Calculated properties

[PBE perturbation theory for the electronic part and Born charges, with r2SCAN-D4 force constants] ZSM-22-type SiGeO4 (TON) with 12 CF2 linkages: static relative permittivity = 4.24
[PBE perturbation theory with r2SCAN-D4 force constants] Zn ZIF with 2-H linkers containing Cl at the 4,5-positions: static relative permittivity = 2.35